formula	space group	system	functional	theoretical smallest direct gap [eV]
(010)-oriented GaAl₂P₂Sb surface	#8	film thickness 6.0 Å	HSE12s+SOC	0.924
YWN₃	#26	-	TASK	2.655
BeZnS₂	-	(010) slab, ~12 Å thick ({10-10} of the parent hexagonal lattice)	HSE06	4.388
(11-20)-oriented ordered Mg₀.₄Cd₀.₆S₀.₂Se₀.₈ surface	#160	film thickness 8.4 Å	HISS	3.130